Computed values

Within DFT (PBEsol), the band of the O-H stretch of weakly hydrogen-bonded OH bonded to two Al (2 modes per cell) at the reacting site after the step O-H* + SiCl4 → O-SiCl3* + HCl on OH-terminated α-Al2O3(0001) with 15.3 bridging OH nm⁻² (1.4 nm² surface cell) (remark: not checked against measurements; the product may have lower forms; rough, from few k-points) is found to have an IR intensity per cell summed over both in-plane directions of 140 km/mol. The band of the antisymmetric Hf-Cl stretch of Cl bonded to Hf (the lower in wavenumber of 2 such; one mode per cell) at the reacting site after the step Hf-O-H* + HfCl4 → Hf-O-HfCl3* + HCl (earlier: HfCl4 binds at O-H and loses Cl as HCl, then H2O replaces the grafted group's Cl with OH, releasing HCl (three times)) on α-cristobalite SiO2(101) with 4.9 single silanols per nm² (1.6 nm² cell) was studied in DFT (PBEsol) (remark: not checked against measurements; the product may have lower forms; less sure, as it couples to atoms that were held), where its IR intensity per cell from the dynamic dipole normal to the surface equals 1.4 km/mol.